First-principles data

Crystal & Space group & Case & Functional & Result \\
\hline
trigonal Pt$_{3}$Al$_{5}$Ge & P3m1, #156 & - & linear response in r2SCAN & electron-phonon coupling constant 0.45 \\
tetragonal Fe$_{5}$RuBe$_{4}$Si$_{6}$ & I4/mmm, #139 & - & DFT-r2SCAN & shear modulus of elasticity 171 GPa; modulus of elasticity in tension 411 GPa \\
(20-1) monoclinic PbSn$_{3}$O$_{8}$ surface & P2/m, #10 & - & r2SCAN+rVV10 & surface formation energy 1.4 J m⁻² \\
trigonal GaHfN$_{2}$ & P3m1, #156 & - & r2SCAN+rVV10 & net magnetization 0.0 Bohr magnetons per atom \\
tetragonal Sn$_{7}$SiO$_{4}$ & P-4, #81 & - & DFT-r2SCAN & ΔE$_{f}$ -1.0 eV/atom \\
tetragonal In$_{2}$BiTe & P4/mmm, #123 & spin-orbit: if heavy & the bands' velocities (r2SCAN, with PBEsol's spin-orbit correction) & plasma frequency ω$_{p}$ (r²SCAN, with any spin-orbit correction) 5.57 eV \\
orthorhombic Fe$_{2}$Al$_{2}$As$_{2}$O$_{9}$ & Pbam, #55 & temperature: 300 & Boltzmann equation in PBEsol & average phonon linewidth-to-frequency ratio at 300 K from the Boltzmann transport equation with PBEsol 1.80 %; fraction of lattice thermal conductivity due to wave-like tunneling at 300 K from the Boltzmann transport equation with PBEsol 7.00 % \\
monoclinic Dy$_{2}$ZnTiO$_{6}$ & Pm, #6 & - & DFT-r2SCAN & ΔE$_{f}$ -3.3 eV/atom \\